[PBEsol ΔSCF on r²SCAN+rVV10 geometries] amorphous Si2N2O with 1.7 NH2, 3.4 OH and 3.4 NH per nm², surface O atom (bonded to H and Si, and to Al of the adsorbate; donating an H bond to N; 0.9 Å below the adsorbate-free surface's top heavy atom) beside intact adsorbed AlMe3, coverage 0.85 per nm² (remark: its lab check passed, but had no case like this; one small patch, and a learned potential made the glass; the surface is metastable, as it has a lower form): BE(O 1s) relative to E_vac of the surface prior to adsorption (single-line experimental calibration) = 537.63 eV, ΔBE(O 1s) vs. the substrate peak = 1.29 eV
[ωB97M-V//ωB97X-D3(BJ)] the gas-phase dissociation SbMe2(NiPr2)⁺ → SbMe(NiPr2) + CH3⁺ (remark: not checked against measurements; the ion is at best metastable): dissociation energy D_0 = 5.21 eV
[harmonic transition-state theory on RPBE//rev-vdW-DF2] conversion of adsorbed Ir(acac)(CO)2 into Ir(CH3C(O)CC(CH3)O)(CO)2* and H* on Ir(211) pre-covered with 7.7 CO species nm⁻², 1.82 nm² cell, acac: acetylacetonate (remark: an adsorbed state may be short-lived; it may split as it lands; the barrier may be far too high, as the path may not begin at the reactant's lowest pose; may be too fast, as any rise to the separated fragments isn't counted; the reactant is unbound in this method, so this means little): log10 of the rate constant of the forward reaction in s⁻¹ at 200 °C = 7.1, log10 of the rate constant of the forward reaction in s⁻¹ at 300 °C = 8.2, log10 of the rate constant of the forward reaction in s⁻¹ at 400 °C = 8.9
[RPBE on r²SCAN geometries] TaB2 in P6/mmm, hexagonal, Mg_i migration (remark: not checked against measurements): migration barrier within the (001) plane = 3.22 eV, upper bound on the barrier to 3D long-range migration, Em = 3.43 eV, dissolution energy of Mg at the rate-limiting saddle point (reference: bulk magnesium) = 12.61 eV, relative energy of the true interstitial configuration, referenced to the most stable configuration with the atom on a host site = 2.56 eV, diffusion barrier between interstitial sites, excluding paths that rest on a host atom's site = 0.66 eV
[PBEsol ΔSCF on r²SCAN+rVV10 geometries] pristine palladium (111) substrate, surface Pd atom (bonded to 9 Pd, and to O of the adsorbate; level with the adsorbate-free surface's top heavy atom; one of 6 alike) beside reacted O3 (split into O2 (on Pd) and O (on Pd)), adsorption density 0.95 nm⁻² (remark: other products may be lower): BE(Pd 3d5/2) relative to the Fermi edge with single-line experimental calibration = 335.43 eV, ΔBE(Pd 3d5/2) vs. the substrate peak = 0.34 eV
[r²SCAN molecular dynamics] initially bare TiN(100), after adding 8.4 Cl per nm², one impact of a neutral 25 eV Ar atom, incidence along the surface normal, impact parameter 1.36 Å with respect to Cl at height 2.2 Å and 1.01 Å with respect to N at depth 0.3 Å, surface temperature 0 K, depth counted downward from the top host atom (remark: one trajectory, not a mean): projectile kinetic energy at 41 fs = 13.68 eV, projectile kinetic energy at 50.6 fs = 8.14 eV, projectile kinetic energy at 56.1 fs = 3.89 eV, projectile kinetic energy at 67.5 fs = 1.34 eV, projectile kinetic energy at 114.2 fs = 2.11 eV, projectile kinetic energy at 153.5 fs = 2.55 eV
[a collision-limit estimate on CCSD(T)//PBE0-D3(BJ)] gas-phase reaction LaCp2(OSiMe3) → LaCp2 + OSiMe3 (remark: not checked against measurements; a large T1 diagnostic): log10(k∞,max/s⁻¹) at 200 °C = -42.2, log10(k∞,max/s⁻¹) at 300 °C = -31.4, log10(k∞,max/s⁻¹) at 400 °C = -23.8
[ωB97M-V/SMD//B3LYP-D4] second intermediate in the aqueous cleavage of the Si-N bond of Si(NHSiH3)(NH2)2-NHSiH3 (a cluster model of silicon nitride) by HF2⁻ with NH4⁺, 3 further explicit waters, etchant at 1 mol/L, its parts already together, associative path; at this point: adduct: Si(central)–N(leaving) Wiberg index = 0.80, central Si atomic charge (IAO) = 1.78 e, net atomic charge of the leaving N from IAO population analysis = -1.17 e, Si-F Wiberg bond order (new bond) = 0.46